When a surface Ta atom (bonded to 5 N, and to Si of the adsorbate; 0.6 Å below the adsorbate-free surface's top heavy atom) beside reacted SiH2I2 (split into H2ISi (on Ta) and I (on Ta)) on bare cubic TaN(100), distorted (coverage 0.65 per nm²) is calculated with RPBE ΔSCF on r²SCAN+rVV10 geometries (remark: its lab check passed, but had no case like this; the thin slab distorts; the surface is metastable, as it has a lower form; the slab is probably too thin, so it may be 0.4 eV off; its calibration, in a metal, may not carry over; other products may be lower), the Ta 4f7/2 BE (vs. E_F, one-point calibration to experiment) is 23.60 eV.